Computed values

r2SCAN with HSE06 band edges gives Tm on Zn's site in Zn2GaO2N [Cmc21] (in equilibrium with the phases into which the crystal would decompose) a defect formation enthalpy with the Fermi energy at midgap of 0.62 eV.